monoclinic Hg₃SeS₂ (Cc, #9); TASK; computed E_gap 0.09 eV
forsterite (Mg2SiO4) (Pnma), (100) surface; HSE06, as a correction to r²SCAN; ionisation potential at the HSE06 level 6.67 eV; HSE06 electron affinity -0.03 eV
Tc3Ni (P63/mmc); r2SCAN; formation energy per atom -0.12 eV per atom
tetragonal Fe₄Co (I4/mmm, #139), (103) face; r2SCAN; work function Φ 4.36 eV
monoclinic Bi₅Pt₂O₁₂ (C2/m, #12); r2SCAN; formation energy per atom -1.05 eV per atom
tetragonal Sc₄GaTe (P4/nmm, #129); r²SCAN+rVV10; B0 76 GPa
Chevrel-phase Mo₃S₄, (101̄1) face; RPBE; DFT (RPBE) adsorption energy for O* 0.47 eV; DFT (RPBE) adsorption energy for C* 3.90 eV; carbon adsorption energy minus oxygen adsorption energy calculated with the RPBE functional 3.432 eV
GdOCl (P4/nmm); r2SCAN; density ρ 6.62 g cm⁻³; E_coh per atom 6.10 eV per atom
triclinic Ca₃₂HfTi₇N₃₂ (P1, #1), (111) face; r2SCAN (remark: may be polar); surface energy per unit area 1.27 J/m^2
Mn2CoAl2B2 (Cmmm); r2SCAN; maximum local magnetic moment 2.34 μ_B; saturation magnetisation μ_0M_s 0.00 T; absolute value of the spin polarization at EF 0.00 %
orthorhombic ordered Sn₀.₅Ge₀.₅Se (Pmc2₁, #26); r2SCAN; r2SCAN high-frequency relative permittivity 14.23
orthorhombic SrNiAl₂ (Cmcm, #63); r2SCAN; formation energy per atom -0.45 eV per atom
Cu2HgSnTe2S2 (P1); HSE06; computed E_gap 0.56 eV
hexagonal YCo₆P₄ (P6̄m2, #187), (112̄1) face; r2SCAN; work function Φ 4.17 eV
Cs2SiS3 (C2/m); HSE06; computed E_gap 4.07 eV
orthorhombic Ni₃Si₂ (Cmcm, #63), (111) face, slab: large; RPBE; DFT (RPBE) adsorption energy for S* -1.44 eV